Calculated properties

Within BEEF-vdW, Zn on the Pd site (Zn_Pd) in TiPdAu6 [C2/m, no. 12] (site fraction 1/4) (remark: doubtful: it includes the strain energy of another functional's geometry) is found to have a ΔE_sub of -0.11 eV.

Within HSE06, In on the Ni site (In_Ni) in wolframite-type nickel tungstate (site fraction 1/4) (remark: not the ground state; doubtful: it includes the strain energy of another functional's geometry) is found to have a ΔE_sub of 1.14 eV.